{"compound": "B₂O₃ (boron oxide)", "space_group": "C2/c", "method": "r²SCAN", "volumetric mass density [g/cm^3]": 2.32, "energy above the lowest-energy combination of other phases [meV atom⁻¹]": 32, "cohesive energy (E_coh) [eV/atom]": 6.69, "measured": "B2O3 (amorphous): density = 1.84 g/cm³ (commercial glass, from specific gravity); B2O3 (phase not stated): cohesive energy = 3145.7 kJ/mol (298.15 K, enthalpy of atomisation at 298 K)"}
{"compound": "Hf₃TiWC₄", "space_group": "Cm", "method": "r²SCAN", "volumetric mass density [g/cm^3]": 11.85, "energy above the lowest-energy combination of other phases [meV atom⁻¹]": 161, "cohesive energy (E_coh) [eV/atom]": 7.69, "Fermi-level density of states [per eV per atom]": 0.36}